Computed values

SnFeCu₂S₄ (Fmm2, orthorhombic) (under biaxial strain of +1.5% in the (001) plane) was studied in PBE, where its unit-cell parameter a equals 7.844 Å, its unit-cell parameter b equals 7.852 Å, its unit-cell parameter c equals 10.53 Å, its theoretical density equals 4.402 g/cm^3, its mean nearest-neighbour distance equals 2.332 Å and its min. Fe–1NN distance equals 2.299 Å. Experiment gives unstrained SnFeCu2S4 (stannite, I-42m) a density of 4.5 g/cm³.
AgKBr₂ (P-3m1, trigonal) was studied in LDA, where its electron effective mass equals 0.28 m_e.